Relaxed structures from a DFT study of an O vacancy near the interface of amorphous Al2O3 on bixbyite In2O3(001)

They can include metastable forms and reference structures, such as a clean host or a free molecule. Learned potentials proposed many of the starting structures, and made any amorphous part.

A periodic cell (Al44In48O137, charge +2), relaxed in r2SCAN:
229
Lattice="10.1571 0 0 0 10.1571 0 0 0 26.5713" pbc="T T T"
O 8.808 6.332 0.002
O 6.492 4.112 0.07
O 1.902 4.36 0.186
O 3.892 9.575 0.293
In 7.878 2.75 1.034
In 2.726 7.931 1.024
In 0.178 9.839 1.048
In 5.314 0.634 1.218
In 2.73 2.758 1.231
In 0.131 4.989 1.172
In 7.609 7.787 1.169
In 5.371 5.483 1.301
O 9.352 1.345 1.938
O 1.265 6.497 2.104
O 6.303 9.141 2.124
O 4.191 4.069 2.196
O 8.748 4.143 2.401
O 4.034 6.85 2.351
O 1.713 9.261 2.404
O 3.683 1.361 2.527
O 6.826 6.369 2.533
O 9.084 8.724 2.48
O 6.527 1.806 2.577
O 1.367 3.688 2.639
In 7.81 0.172 3.307
In 2.692 5.284 3.34
In 9.998 2.69 3.667
In 0.493 7.801 3.665
In 5.542 7.805 3.701
In 4.934 2.711 3.761
In 2.687 0.192 4.018
In 7.806 5.244 4.064
O 8.77 1.297 4.806
O 1.368 1.738 4.813
O 6.464 3.705 4.805
O 9.118 6.83 4.779
O 4.005 8.755 4.759
O 6.805 9.225 4.848
O 3.678 4.16 4.892
O 1.733 6.39 4.864
O 9.226 4.051 5.211
O 6.334 6.46 5.231
O 1.264 9.138 5.198
O 4.119 1.365 5.262
In 0.167 0.514 6.221
In 2.7 2.726 6.237
In 7.789 2.714 6.221
In 0.166 5.602 6.226
In 2.681 7.799 6.232
In 7.769 7.8 6.217
In 5.236 9.989 6.226
In 5.237 4.924 6.254
O 6.357 1.38 7.164
O 1.273 4.062 7.193
O 4.104 6.457 7.192
O 9.2 9.133 7.169
O 6.814 4.137 7.542
O 8.739 6.367 7.539
O 3.65 9.225 7.543
O 1.73 1.291 7.57
O 9.128 1.742 7.606
O 1.343 6.832 7.641
O 6.418 8.763 7.619
O 4.038 3.68 7.664
In 7.769 0.173 8.405
In 2.687 5.254 8.442
In 0.506 2.706 8.762
In 5.579 2.709 8.777
In 4.874 7.804 8.762
In 9.954 7.789 8.773
In 2.675 0.168 9.113
In 7.776 5.25 9.092
O 6.424 6.828 9.836
O 6.798 1.281 9.927
O 4.019 1.734 9.92
O 9.118 3.657 9.859
O 1.333 8.758 9.9
O 8.726 9.211 9.941
O 1.717 4.124 9.978
O 3.643 6.386 9.964
O 6.374 4.065 10.296
O 9.194 6.43 10.326
O 4.086 9.152 10.319
O 1.243 1.356 10.352
In 5.202 0.526 11.317
In 2.675 2.67 11.338
In 7.794 2.703 11.275
In 0.138 4.871 11.3
In 5.255 5.605 11.277
In 2.683 7.818 11.307
In 7.729 7.78 11.291
In 0.119 9.984 11.323
O 4.136 4.03 12.163
O 6.277 9.12 12.235
O 1.238 6.417 12.32
O 9.177 1.351 12.39
O 6.426 1.807 12.613
O 8.762 4.107 12.643
O 6.795 6.349 12.621
O 4.026 6.87 12.69
O 9.097 8.743 12.664
O 1.67 9.164 12.703
O 3.61 1.297 12.838
O 1.365 3.635 12.761
In 7.656 0.103 13.437
In 2.735 5.262 13.361
In 4.917 2.744 13.817
In 0.401 7.694 13.809
In 9.998 2.707 13.911
In 5.506 7.735 13.94
In 7.858 5.282 14.159
In 2.584 0.05 14.285
O 3.852 4.284 14.827
O 8.942 6.922 14.905
O 6.989 8.912 14.895
O 4.158 9.041 15.025
O 5.777 1.236 15.134
O 1.066 1.366 15.098
O 6.658 3.59 15.053
O 8.659 1.092 15.206
O 2.06 6.261 15.213
O 6.137 6.188 15.324
O 9.298 4.086 15.364
O 1.134 8.85 15.521
Al 7.224 2.016 15.727
Al 10.081 0.128 16.047
Al 7.959 7.977 15.967
Al 4.808 0.138 16.101
Al 3.006 4.929 16.249
Al 5.961 4.729 16.261
O 3.361 1.15 16.381
O 1.581 3.844 16.463
Al 1.644 7.335 16.619
Al 1.897 2.055 16.76
Al 10.149 4.693 16.76
O 9.154 8.968 16.919
O 4.551 4.129 17.2
O 0.135 6.443 17.248
O 7.392 4.835 17.413
O 0.594 0.995 17.519
O 7.218 2.129 17.472
O 7.147 7.543 17.481
O 5.843 9.948 17.459
O 2.834 6.195 17.563
O 1.419 8.458 18.233
O 9.679 3.759 18.324
Al 9.722 7.861 18.333
Al 7.904 3.418 18.479
Al 7.386 6.178 18.55
Al 5.954 8.4 18.545
Al 6.576 0.892 18.626
O 2.35 2.732 18.554
Al 4.081 3.174 18.607
O 4.258 8.352 18.673
Al 0.924 10.148 18.885
Al 2.937 5.862 19.279
O 5.048 1.818 19.351
Al 0.962 3.554 19.388
Al 2.825 8.615 19.44
O 8.789 6.775 19.507
O 6.069 6.7 19.556
O 9.685 9.31 19.595
O 6.879 9.567 19.628
O 6.81 4.078 19.729
O 2.455 0.163 19.768
O 7.873 1.823 19.817
O 4.039 4.516 19.792
O 1.468 5.124 19.919
O 2.607 7.213 20.479
Al 4.038 0.924 20.722
Al 8.277 9.455 20.681
Al 5.892 5.405 20.764
Al 6.483 2.648 20.895
O 0.424 2.678 20.883
Al 8.986 2.035 21.231
Al 8.596 6.6 21.348
O 3.21 2.329 21.523
Al 3.815 4.168 21.622
O 5.676 1.166 21.656
O 4.448 5.98 21.714
Al 1.561 6.055 21.701
O 3.772 9.429 21.747
O 7.292 5.593 21.849
O 7.836 8.194 21.833
O 9.062 0.399 21.886
O 5.514 3.814 21.854
O 10.069 6.181 22.041
O 7.847 2.932 22.118
Al 3.908 7.587 22.18
Al 1.604 2.709 22.326
O 2.236 4.466 22.337
O 1.401 0.877 22.8
O 2.376 7.203 22.983
Al 2.937 0.046 23.104
Al 6.996 4.226 23.116
Al 10.085 10.153 23.301
Al 5.759 1.193 23.42
Al 6.888 8.24 23.369
O 5.157 7.771 23.541
O 0.089 8.538 23.95
O 4.104 0.991 24.026
O 0.785 3.109 23.961
O 6.862 9.985 23.961
O 6.207 2.716 24.158
O 6.093 5.356 24.215
O 8.361 4.676 24.261
O 7.893 7.371 24.5
Al 10 4.5 24.575
Al 1.734 7.831 24.565
O 2.519 9.419 24.583
O 9.41 0.927 24.71
O 0.882 5.902 24.84
Al 4.867 6.46 24.844
O 4.035 4.649 25.168
Al 7.413 5.794 25.345
Al 7.866 0.281 25.361
Al 0.39 2.113 25.398
Al 9.425 7.756 25.402
Al 5.27 3.379 25.485
Al 2.459 5.3 25.455
O 3.182 6.949 25.582
Al 3.283 0.55 25.655
O 9.65 3.424 26.196
O 1.645 1.283 26.336
O 5.999 6.768 26.309
O 0.888 8.175 26.326
O 8.582 9.124 26.324
O 4.258 2.092 26.367
O 6.98 1.201 26.499

A periodic cell (Al44In48O137, charge +2), relaxed in r2SCAN:
229
Lattice="10.1571 0 0 0 10.1571 0 0 0 26.5713" pbc="T T T"
O 8.829 6.378 0.023
O 6.465 4.108 0.101
O 3.82 9.616 0.276
In 2.7 7.937 1.01
In 0.16 9.896 1.043
In 7.818 2.712 1.109
In 0.049 4.924 1.103
In 5.268 0.625 1.212
In 2.672 2.768 1.17
In 7.598 7.807 1.161
In 5.369 5.493 1.309
O 1.234 6.457 2.039
O 9.296 1.282 2.063
O 4.132 4.083 2.148
O 6.276 9.144 2.119
O 4.011 6.86 2.332
O 1.683 9.258 2.39
O 3.626 1.379 2.503
O 8.697 4.145 2.476
O 6.806 6.388 2.54
O 9.068 8.704 2.458
O 6.468 1.783 2.598
O 1.328 3.679 2.583
In 7.795 0.159 3.323
In 2.643 5.276 3.298
In 0.467 7.778 3.623
In 4.88 2.721 3.737
In 9.962 2.705 3.674
In 5.517 7.805 3.692
In 2.65 0.198 3.999
In 7.778 5.246 4.077
O 3.979 8.759 4.747
O 8.73 1.297 4.844
O 1.335 1.745 4.807
O 6.418 3.699 4.808
O 1.704 6.387 4.834
O 9.098 6.833 4.783
O 3.636 4.163 4.869
O 6.779 9.219 4.851
O 4.088 1.363 5.249
O 9.195 4.049 5.247
O 6.306 6.46 5.237
O 1.232 9.134 5.177
In 0.137 0.51 6.211
In 2.673 2.724 6.222
In 7.757 2.708 6.223
In 5.206 4.915 6.237
In 0.144 5.603 6.216
In 2.653 7.798 6.205
In 7.748 7.796 6.213
In 5.209 9.99 6.213
O 6.326 1.373 7.176
O 1.254 4.061 7.19
O 4.076 6.452 7.179
O 9.179 9.128 7.173
O 6.784 4.133 7.546
O 8.719 6.366 7.542
O 3.629 9.215 7.534
O 1.708 1.284 7.562
O 9.102 1.734 7.622
O 1.325 6.831 7.627
O 6.397 8.76 7.617
O 4.015 3.671 7.654
In 7.748 0.167 8.402
In 2.668 5.249 8.425
In 0.49 2.697 8.749
In 4.857 7.792 8.742
In 5.558 2.705 8.772
In 9.937 7.784 8.761
In 2.662 0.16 9.098
In 7.762 5.24 9.083
O 6.407 6.821 9.836
O 6.781 1.27 9.939
O 4.01 1.719 9.918
O 9.105 3.647 9.859
O 1.32 8.749 9.891
O 8.708 9.204 9.944
O 1.709 4.112 9.967
O 3.632 6.373 9.954
O 1.235 1.346 10.348
O 6.367 4.052 10.3
O 9.179 6.423 10.323
O 4.082 9.143 10.311
In 5.198 0.511 11.315
In 2.67 2.658 11.322
In 7.781 2.688 11.274
In 0.129 4.859 11.277
In 5.247 5.596 11.267
In 2.68 7.809 11.288
In 7.718 7.771 11.282
In 0.109 9.973 11.31
O 4.137 4.01 12.148
O 1.234 6.405 12.29
O 6.268 9.105 12.257
O 9.169 1.335 12.388
O 6.427 1.786 12.64
O 8.76 4.093 12.638
O 6.788 6.34 12.628
O 1.36 3.622 12.742
O 4.026 6.862 12.684
O 9.088 8.729 12.663
O 1.668 9.152 12.687
O 3.617 1.282 12.842
In 2.73 5.245 13.324
In 7.659 0.079 13.446
In 4.918 2.726 13.823
In 0.405 7.677 13.784
In 9.999 2.697 13.892
In 5.513 7.719 13.94
In 7.871 5.275 14.145
In 2.587 0.031 14.267
O 3.84 4.268 14.794
O 8.951 6.914 14.901
O 6.979 8.909 14.942
O 4.147 9.005 15.043
O 1.073 1.363 15.077
O 6.67 3.577 15.062
O 8.667 1.083 15.202
O 5.78 1.213 15.196
O 2.037 6.25 15.161
O 6.178 6.193 15.349
O 9.31 4.079 15.358
O 1.133 8.847 15.49
Al 7.237 2.005 15.729
Al 10.093 0.129 16.029
Al 7.974 7.953 15.979
Al 4.793 0.1 16.118
Al 3.018 4.926 16.212
Al 6.018 4.73 16.276
O 3.352 1.121 16.369
O 1.595 3.842 16.439
Al 1.664 7.329 16.565
Al 1.909 2.062 16.726
Al 0.016 4.699 16.739
O 9.173 8.972 16.92
O 4.586 4.13 17.158
O 0.155 6.457 17.236
O 7.451 4.798 17.426
O 0.603 1.021 17.498
O 7.238 2.06 17.486
O 2.835 6.186 17.5
O 7.218 7.509 17.53
O 5.644 9.844 17.608
O 1.497 8.51 18.159
O 9.732 3.782 18.329
Al 9.799 7.884 18.319
O 2.395 2.742 18.528
Al 7.961 3.361 18.489
Al 6.55 0.848 18.642
Al 4.115 3.206 18.576
Al 7.544 6.129 18.581
Al 5.983 8.284 18.633
Al 0.999 0.022 18.841
O 4.278 7.867 18.871
Al 3.146 6.047 19.245
O 5.09 1.854 19.345
Al 1.046 3.609 19.366
Al 2.866 8.625 19.41
O 8.965 6.745 19.554
O 9.771 9.326 19.581
O 6.926 9.541 19.646
O 2.589 0.185 19.673
O 4.159 4.569 19.726
O 6.316 6.715 19.657
O 7.913 1.826 19.826
O 6.928 4.107 19.756
O 1.654 5.141 19.915
O 2.406 7.318 20.447
Al 4.084 0.985 20.715
Al 8.363 9.473 20.677
Al 5.976 5.42 20.796
O 0.464 2.745 20.864
Al 6.534 2.687 20.907
Al 9.039 2.064 21.227
Al 8.652 6.581 21.358
O 3.229 2.396 21.457
Al 3.844 4.207 21.535
Al 1.669 6.092 21.602
O 4.439 6.092 21.559
O 5.704 1.219 21.657
O 3.817 9.472 21.733
O 5.542 3.879 21.846
O 7.972 8.189 21.841
O 9.13 0.429 21.87
O 7.362 5.599 21.916
O 7.894 2.953 22.127
O 10.113 5.905 22.131
Al 3.974 7.655 22.228
Al 1.638 2.76 22.314
O 2.311 4.525 22.349
O 1.443 0.96 22.796
O 2.407 7.248 22.931
Al 2.958 0.09 23.085
Al 7.061 4.207 23.184
Al 10.12 0.089 23.34
Al 5.783 1.204 23.429
Al 6.97 8.246 23.38
O 5.235 7.747 23.54
Al 10.102 4.962 23.705
O 0.691 3.295 23.832
O 0.106 8.601 23.921
O 6.904 9.997 23.939
O 4.117 1.037 24
O 6.238 2.73 24.163
O 8.501 4.679 24.274
O 6.168 5.338 24.261
O 7.977 7.351 24.479
Al 1.757 7.854 24.539
O 2.549 9.435 24.537
O 9.403 1.053 24.677
O 0.917 6.055 24.718
Al 4.916 6.44 24.883
O 4.044 4.68 25.153
Al 7.891 0.354 25.357
Al 0.299 2.385 25.373
Al 2.429 5.311 25.397
Al 7.517 5.779 25.367
Al 9.469 7.803 25.42
Al 5.273 3.39 25.498
Al 3.233 0.607 25.634
O 3.199 6.953 25.566
O 1.598 1.382 26.214
O 4.237 2.114 26.345
O 6.044 6.782 26.314
O 0.909 8.233 26.303
O 8.6 9.173 26.297
O 6.922 1.18 26.499
O 9.475 3.246 26.509
O 1.765 4.265 26.565

A periodic cell (Al44In48O137, charge +2), relaxed in r2SCAN:
229
Lattice="10.1571 0 0 0 10.1571 0 0 0 26.5713" pbc="T T T"
O 9.599 3.377 0.077
O 6.596 4.19 0.117
O 8.937 6.403 0.115
O 2.06 4.707 0.335
O 3.911 9.708 0.259
In 2.808 7.962 1.039
In 0.286 9.967 1.12
In 5.382 0.696 1.184
In 7.922 2.785 1.167
In 2.797 2.934 1.239
In 0.17 5.032 1.248
In 7.711 7.876 1.194
In 5.47 5.555 1.365
O 9.383 1.343 2.114
O 6.362 9.206 2.122
O 4.285 4.148 2.241
O 1.299 6.577 2.189
O 4.101 6.915 2.373
O 1.808 9.316 2.43
O 3.743 1.451 2.501
O 9.156 8.779 2.514
O 6.559 1.836 2.604
O 8.776 4.205 2.558
O 6.907 6.463 2.579
O 1.426 3.752 2.705
In 7.87 0.213 3.347
In 2.732 5.355 3.359
In 10.038 2.755 3.726
In 0.533 7.85 3.701
In 5.598 7.868 3.709
In 4.97 2.751 3.774
In 2.743 0.253 4.005
In 7.838 5.291 4.128
O 1.401 1.764 4.836
O 6.488 3.733 4.845
O 9.159 6.873 4.83
O 4.047 8.794 4.776
O 8.793 1.335 4.88
O 3.703 4.197 4.913
O 1.774 6.418 4.918
O 6.846 9.264 4.872
O 1.312 9.18 5.219
O 4.153 1.398 5.272
O 9.248 4.081 5.307
O 6.351 6.497 5.263
In 0.191 0.532 6.231
In 2.723 2.753 6.237
In 0.199 5.632 6.25
In 2.709 7.829 6.242
In 7.793 7.822 6.234
In 5.258 10.009 6.231
In 7.811 2.733 6.253
In 5.255 4.946 6.263
O 6.371 1.39 7.188
O 1.296 4.074 7.217
O 4.121 6.472 7.214
O 9.226 9.145 7.188
O 1.754 1.307 7.581
O 9.141 1.737 7.648
O 6.811 4.141 7.571
O 8.747 6.377 7.567
O 6.435 8.773 7.638
O 3.677 9.241 7.56
O 4.05 3.69 7.683
O 1.367 6.848 7.671
In 7.786 0.174 8.408
In 2.698 5.256 8.44
In 0.524 2.706 8.759
In 5.575 2.699 8.774
In 4.889 7.807 8.761
In 9.952 7.783 8.772
In 2.678 0.166 9.11
In 7.78 5.24 9.096
O 9.118 3.645 9.85
O 6.414 6.803 9.847
O 6.786 1.254 9.938
O 4.023 1.723 9.936
O 1.331 8.755 9.888
O 8.713 9.187 9.949
O 1.735 4.111 9.993
O 3.648 6.37 9.971
O 6.366 4.038 10.314
O 9.185 6.418 10.344
O 4.082 9.136 10.327
O 1.243 1.344 10.362
In 5.201 0.504 11.313
In 2.672 2.644 11.339
In 7.784 2.663 11.252
In 0.141 4.846 11.271
In 5.229 5.567 11.261
In 7.717 7.748 11.282
In 2.67 7.797 11.282
In 0.111 9.953 11.3
O 4.123 3.997 12.204
O 6.259 9.075 12.231
O 9.154 1.301 12.342
O 1.234 6.387 12.275
O 6.426 1.765 12.638
O 8.771 4.057 12.595
O 6.746 6.298 12.632
O 3.995 6.839 12.686
O 9.067 8.717 12.662
O 1.645 9.122 12.671
O 1.382 3.606 12.781
O 3.604 1.266 12.856
In 7.634 0.04 13.436
In 2.716 5.247 13.358
In 9.995 2.618 13.829
In 4.899 2.709 13.813
In 0.358 7.623 13.765
In 5.488 7.699 13.892
In 7.854 5.202 14.095
In 2.568 10.127 14.259
O 8.867 6.857 14.809
O 4.005 4.445 14.872
O 6.884 8.902 14.941
O 1.044 1.295 15.04
O 6.604 3.597 15.002
O 4.133 8.95 14.99
O 8.629 1.066 15.123
O 5.753 1.225 15.197
O 1.83 6.096 15.165
O 9.235 3.935 15.295
O 1.09 8.775 15.448
O 6.267 6.31 15.453
Al 7.231 2.028 15.667
Al 10.01 0.036 15.939
Al 7.776 7.774 15.923
Al 4.815 0.024 16.062
Al 5.853 4.742 16.186
Al 2.952 4.883 16.235
O 3.333 1.007 16.31
O 1.575 3.733 16.505
Al 10.105 4.617 16.619
Al 1.474 7.259 16.587
Al 1.886 1.901 16.702
O 9.038 8.896 16.749
O 10.111 6.317 17.136
O 4.513 4.093 17.224
O 0.549 0.876 17.433
O 7.234 1.995 17.427
O 7.285 4.736 17.371
O 2.818 6.226 17.401
O 5.643 9.768 17.583
O 7.317 7.466 17.695
O 1.173 8.253 18.132
O 9.638 3.682 18.158
Al 9.428 7.715 18.198
Al 7.901 3.333 18.395
Al 6.545 0.812 18.578
O 2.425 2.573 18.55
Al 4.09 3.221 18.683
Al 7.373 5.936 18.687
Al 5.888 8.264 18.697
Al 0.684 9.836 18.675
O 4.098 7.955 18.966
Al 0.993 3.533 19.062
Al 3.082 6.198 19.135
O 5.208 1.866 19.368
O 9.394 9.207 19.453
O 1.486 5.117 19.56
O 8.848 6.548 19.588
O 6.999 4.236 19.73
O 6.142 6.706 19.689
O 1.97 0.067 19.831
O 7.912 1.888 19.793
O 4.027 4.666 19.772
O 6.714 9.593 19.763
Al 2.939 8.746 19.991
O 0.508 2.5 20.494
O 2.314 7.209 20.556
Al 8.231 9.504 20.731
Al 4.665 1.004 20.9
Al 1.86 1.471 20.95
Al 6.701 2.823 20.914
Al 5.9 5.454 20.91
Al 9.098 2.055 21.153
O 3.407 2.237 21.225
Al 1.403 5.807 21.186
Al 8.59 6.573 21.365
O 4.005 9.503 21.351
Al 3.758 4.203 21.581
O 6.116 1.268 21.791
O 5.5 3.834 21.762
O 4.476 6.083 21.782
O 9.167 0.449 21.855
O 7.958 8.19 21.876
O 7.301 5.626 21.994
O 8.095 3.113 22.059
O 10.062 5.912 22.096
O 2.24 4.7 22.206
Al 4.221 7.656 22.369
O 1.566 0.66 22.471
O 2.756 8.18 23.1
Al 2.99 9.97 23.183
Al 7.246 4.242 23.256
Al 0.092 0.133 23.359
Al 7.162 8.268 23.508
Al 5.984 1.168 23.566
O 5.449 7.78 23.63
Al 0.131 5.085 23.739
O 4.317 0.738 23.899
O 0.119 8.677 23.984
O 7.155 10.017 24.027
O 6.366 2.764 24.15
O 8.671 4.695 24.295
O 6.263 5.265 24.388
O 1.176 3.817 24.479
O 8.107 7.288 24.558
O 9.622 1.234 24.673
O 0.979 6.355 24.675
Al 1.863 8.093 24.715
O 2.217 9.905 24.759
Al 4.976 6.457 24.959
O 4.059 4.759 25.06
Al 2.347 5.206 25.287
Al 8.142 0.432 25.418
Al 5.393 3.575 25.419
Al 0.464 2.563 25.52
Al 7.633 5.739 25.486
O 3.282 7.061 25.519
Al 9.617 7.766 25.459
Al 3.281 0.787 25.715
O 4.351 2.239 26.245
O 8.762 9.208 26.329
O 6.127 6.817 26.36
O 1.012 8.29 26.413
O 7.095 1.247 26.505
O 1.705 1.61 26.461

A periodic cell (Al44In48O137, charge +2), relaxed in HSE06:
229
Lattice="10.1571 0 0 0 10.1571 0 0 0 26.5713" pbc="T T T"
O 1.774 4.292 0.024
O 8.831 6.399 0.033
O 6.444 4.093 0.148
O 3.811 9.635 0.301
In 2.698 7.952 1.03
In 7.821 2.714 1.125
In 0.053 4.924 1.125
In 0.145 9.886 1.087
In 5.268 0.631 1.228
In 2.679 2.783 1.185
In 7.601 7.81 1.187
In 5.37 5.499 1.327
O 9.291 1.283 2.085
O 1.224 6.459 2.069
O 6.279 9.147 2.135
O 4.128 4.099 2.175
O 4.009 6.868 2.338
O 1.678 9.26 2.411
O 3.626 1.39 2.521
O 8.702 4.147 2.492
O 9.062 8.708 2.49
O 6.463 1.781 2.613
O 1.33 3.68 2.601
O 6.801 6.393 2.557
In 7.788 0.169 3.345
In 2.638 5.278 3.315
In 0.467 7.778 3.649
In 9.965 2.708 3.692
In 5.518 7.812 3.707
In 4.878 2.728 3.753
In 2.653 0.205 4.016
In 7.778 5.249 4.092
O 1.335 1.746 4.826
O 6.418 3.705 4.822
O 9.099 6.831 4.802
O 3.983 8.765 4.761
O 8.734 1.305 4.856
O 3.638 4.165 4.885
O 1.706 6.392 4.851
O 6.777 9.221 4.865
O 6.309 6.464 5.247
O 1.238 9.14 5.192
O 4.088 1.367 5.262
O 9.194 4.055 5.259
In 0.14 0.514 6.224
In 2.675 2.728 6.237
In 7.759 2.713 6.236
In 5.207 4.92 6.249
In 0.145 5.606 6.232
In 2.656 7.802 6.219
In 7.748 7.8 6.226
In 5.21 9.996 6.228
O 6.331 1.377 7.186
O 1.259 4.067 7.203
O 4.077 6.455 7.191
O 9.177 9.135 7.181
O 3.633 9.217 7.546
O 1.709 1.291 7.577
O 9.106 1.737 7.629
O 6.785 4.138 7.556
O 8.722 6.373 7.556
O 1.325 6.833 7.635
O 6.397 8.768 7.626
O 4.02 3.679 7.665
In 7.751 0.173 8.409
In 2.671 5.255 8.434
In 0.491 2.703 8.76
In 5.563 2.711 8.78
In 4.859 7.797 8.751
In 9.939 7.79 8.768
In 2.666 0.165 9.108
In 7.764 5.245 9.093
O 6.407 6.823 9.844
O 6.785 1.282 9.942
O 4.016 1.722 9.929
O 9.109 3.654 9.871
O 1.322 8.755 9.9
O 8.714 9.207 9.943
O 1.707 4.119 9.973
O 3.635 6.382 9.96
O 6.371 4.06 10.305
O 9.181 6.426 10.328
O 4.081 9.15 10.318
O 1.242 1.352 10.355
In 5.205 0.518 11.317
In 2.676 2.669 11.327
In 7.781 2.697 11.281
In 0.133 4.867 11.284
In 5.249 5.601 11.272
In 2.685 7.814 11.294
In 7.719 7.776 11.282
In 0.111 9.982 11.309
O 4.136 4.021 12.157
O 1.24 6.408 12.308
O 6.281 9.118 12.252
O 9.169 1.342 12.393
O 6.427 1.789 12.642
O 8.765 4.099 12.642
O 6.789 6.346 12.629
O 1.363 3.629 12.743
O 4.03 6.866 12.689
O 9.091 8.741 12.653
O 1.668 9.158 12.687
O 3.62 1.293 12.848
In 2.737 5.249 13.336
In 7.665 0.084 13.446
In 4.92 2.725 13.828
In 0.397 7.692 13.773
In 10.006 2.701 13.889
In 5.522 7.722 13.937
In 7.874 5.275 14.147
In 2.592 0.032 14.263
O 3.847 4.266 14.801
O 8.955 6.912 14.886
O 6.989 8.902 14.93
O 4.163 9.026 15.021
O 1.07 1.35 15.071
O 6.675 3.579 15.069
O 8.664 1.079 15.205
O 5.782 1.226 15.207
O 2.051 6.231 15.179
O 9.314 4.07 15.358
O 6.197 6.194 15.351
O 1.135 8.829 15.482
Al 7.242 2.009 15.74
Al 10.097 0.119 16.025
Al 7.974 7.941 15.972
Al 4.795 0.107 16.116
Al 3.015 4.918 16.221
Al 6.017 4.731 16.279
O 3.348 1.118 16.362
O 1.594 3.828 16.443
Al 1.648 7.309 16.568
Al 1.909 2.051 16.729
Al 0.014 4.683 16.744
O 9.178 8.96 16.907
O 4.583 4.134 17.166
O 0.14 6.444 17.235
O 7.443 4.797 17.44
O 0.611 1.004 17.494
O 7.237 2.06 17.499
O 2.821 6.175 17.516
O 7.226 7.514 17.536
O 5.642 9.848 17.61
O 1.487 8.495 18.16
O 9.728 3.776 18.338
Al 9.785 7.88 18.314
O 2.389 2.74 18.534
Al 7.953 3.362 18.504
Al 4.107 3.208 18.583
Al 7.542 6.133 18.587
Al 5.983 8.289 18.636
Al 6.536 0.853 18.65
Al 0.995 0.004 18.836
O 4.28 7.875 18.871
Al 3.136 6.038 19.257
O 5.075 1.852 19.351
Al 1.043 3.605 19.378
Al 2.861 8.615 19.406
O 8.96 6.746 19.56
O 9.76 9.324 19.573
O 6.921 9.548 19.65
O 2.577 0.169 19.678
O 4.155 4.569 19.732
O 6.314 6.717 19.658
O 7.902 1.833 19.843
O 6.922 4.108 19.769
O 1.655 5.131 19.935
O 2.404 7.312 20.447
Al 4.072 0.99 20.727
Al 8.362 9.478 20.677
Al 5.973 5.426 20.803
Al 6.527 2.697 20.923
O 0.452 2.753 20.88
Al 9.029 2.069 21.242
Al 8.65 6.587 21.365
O 3.217 2.401 21.462
Al 3.836 4.212 21.534
Al 1.674 6.095 21.615
O 4.432 6.101 21.557
O 5.689 1.234 21.671
O 7.968 8.196 21.847
O 3.81 9.483 21.751
O 9.135 0.43 21.874
O 5.533 3.892 21.856
O 7.359 5.604 21.922
O 7.883 2.954 22.144
O 10.115 5.918 22.14
Al 3.973 7.661 22.239
Al 1.631 2.768 22.326
O 2.312 4.529 22.365
O 1.442 0.972 22.816
O 2.406 7.26 22.938
Al 2.957 0.101 23.103
Al 7.061 4.219 23.198
Al 10.12 0.099 23.354
Al 5.775 1.223 23.442
Al 6.968 8.265 23.388
O 5.239 7.747 23.547
Al 10.111 4.978 23.716
O 0.687 3.307 23.847
O 0.111 8.616 23.945
O 4.114 1.046 24.019
O 6.899 10.014 23.952
O 6.228 2.747 24.179
O 8.507 4.708 24.28
O 6.177 5.351 24.281
O 7.979 7.387 24.494
Al 1.76 7.863 24.552
O 2.55 9.446 24.554
O 9.399 1.062 24.689
O 0.933 6.064 24.727
Al 4.922 6.446 24.905
O 4.054 4.701 25.186
Al 7.889 0.362 25.372
Al 0.299 2.393 25.386
Al 2.437 5.328 25.421
Al 7.529 5.818 25.365
Al 9.472 7.83 25.443
Al 5.274 3.398 25.525
O 3.203 6.968 25.583
Al 3.226 0.622 25.654
O 1.604 1.409 26.223
O 6.052 6.781 26.332
O 0.911 8.248 26.328
O 8.601 9.189 26.326
O 4.235 2.123 26.365
O 6.923 1.185 26.517
O 9.478 3.253 26.527
